First-principles data

Within r²SCAN, monoclinic Sn3SiGe2C6(0 1 0) (space group No. 8) (15.3 Å thick) is found to have an E_vac − E_CBM of 4.50 eV.

Within PBEsol, monoclinic ordered Zr0.5Ti0.5O2(1 0 0) (space group No. 12) (12.1 Å thick) is found to have an E_vac − E_CBM of 4.33 eV.

Within r²SCAN, rhombohedral InAlZnO4(11-20) (space group No. 160) (8.2 Å thick) is found to have an E_vac − E_CBM of 3.97 eV.

Within PBE, alpha-cristobalite SiO2(0 0 1) (7.1 Å thick) is found to have an E_vac − E_CBM of 4.62 eV. In the lab, SiO2 (amorphous) shows an electron affinity of 0.9 eV (298 K).

cubic CoSbS(0 0 1) (space group No. 198) (11.5 Å thick) was studied in r²SCAN, where its E_vac − E_CBM equals 4.56 eV.

Within HSE06@PBE, a freestanding sheet of rhombohedral SnHfO3 (space group No. 148) (1 ML) is found to have an E_vac − E_CBM of 1.54 eV.

Within PBE, the (010) surface of Ta2O5 (space group Cmmm) (13.0 Å film) is found to have an E_vac − E_CBM of 4.83 eV. Experiment gives Ta2O5 (phase not stated) an electron affinity of 3.3 eV.

Within PBE+D3(BJ)+SOC, the (10-10) surface of wurtzite GaP (space group P63mc) (13.4 Å film) is found to have an E_vac − E_CBM of 3.86 eV. Experiment gives GaP (F-43m) an electron affinity of 4 eV (300 K).

orthorhombic ZnSiN2(1 0 0) (space group No. 33) (13.1 Å thick) was studied in PBE, where its E_vac − E_CBM equals 3.27 eV.

wurtzite ZnTe(10-10) (14.8 Å thick) was studied in HSE06@PBE, where its E_vac − E_CBM equals 3.13 eV. Experimentally, ZnTe (cubic, F-43m) has an electron affinity of 3.5 eV.

Within PBE+D3(BJ), a freestanding sheet of orthorhombic ordered MoS1.5Se0.5 (space group No. 31) (2 monolayers) (remark: doubtful) is found to have an E_vac − E_CBM of 4.61 eV.

rhombohedral ordered In0.2Ga0.4Al0.4As(11-20) (space group No. 160) (4.1 Å thick) was studied in PBEsol, where its E_vac − E_CBM equals 3.70 eV.

Within LDA, monoclinic BiSb3Se2Te4(0 1 0) (space group No. 8) (8.4 Å thick) is found to have an E_vac − E_CBM of 4.38 eV.

A film with its surfaces parallel to the (10-10) planes of AlN (ca. 8 Å thick, outermost aluminum exchanged for boron) was studied in r²SCAN, where its E_vac − E_CBM equals 2.99 eV.

Within rVV10, a freestanding sheet of molybdomenite (PbSeO3) (2 monolayers) is found to have an E_vac − E_CBM of 2.98 eV.

Within PBEsol, monoclinic ordered Hf0.5Zr0.5O2(0 1 0) (space group No. 11) (3.6 Å thick) is found to have an E_vac − E_CBM of 2.54 eV.

rhombohedral ordered In0.6Al0.4As(11-20) (space group No. 160) (8.4 Å thick) was studied in HSE03, where its E_vac − E_CBM equals 3.76 eV.

Within HSE06@PBE, a freestanding sheet of Hf2SnS6 is found to have an E_vac − E_CBM of 5.12 eV.

β-CuCl(11-20) (5.7 Å thick) was studied in PW91, where its E_vac − E_CBM equals 3.38 eV.

A freestanding sheet of CdI2-type GeI2 (2 monolayers) was studied in HSE06@PBE, where its E_vac − E_CBM equals 3.43 eV.

A sheet of CrBr3 (space group R-3) (1 layer) was studied in r²SCAN+rVV10, where its E_vac − E_CBM equals 4.80 eV.

trigonal SnGe2SeTe2(11-20) (space group No. 156) (4.2 Å thick) was studied in LDA, where its E_vac − E_CBM equals 4.17 eV.

Within HSEsol, tetragonal InTe(1 0 0) (space group No. 140) (12.9 Å thick) is found to have an E_vac − E_CBM of 4.64 eV.

Within PBEsol, trigonal In2GaP3(11-20) (space group No. 156) (8.1 Å thick) is found to have an E_vac − E_CBM of 4.03 eV.

A sheet of BiBr3 (space group C2/m) (1 layer) was studied in PBE+D4, where its E_vac − E_CBM equals 4.18 eV.

Within PBE+D3(BJ), rhombohedral B6P(0001) (space group No. 166) (7.9 Å thick) is found to have an E_vac − E_CBM of 4.24 eV.

Within LDA, the (001) surface of SrNiO2 (space group Cmcm) (7.4 Å film) is found to have an E_vac − E_CBM of 3.08 eV.

Within PBEsol, the (11-20) surface of KO3Cl phase II (space group R3m) (5.7 Å film) is found to have an E_vac − E_CBM of 1.16 eV.

A freestanding sheet of hexagonal MoSeTe (space group No. 186) (2 monolayers) was studied in LDA (remark: doubtful), where its E_vac − E_CBM equals 3.69 eV.

Within PBE, beta-Sn3N4(0001) (space group No. 176) (8.6 Å thick) is found to have an E_vac − E_CBM of 5.77 eV.

Within LDA, orthorhombic In2AlAs3(1 0 0) (space group No. 44) (6.3 Å thick) is found to have an E_vac − E_CBM of 4.79 eV.

orthorhombic V2O5(0 1 0) (space group No. 59) (17.5 Å thick) was studied in PBE, where its E_vac − E_CBM equals 5.58 eV. In experiments on V2O5 (Pmmn), the electron affinity is 6.46 eV.